DFT results

Q: What does r2SCAN give for orthorhombic SrAuIn(010) surface (Pnma) (7.1 Å slab)?
A: The surface energy γ is 0.82 J m⁻².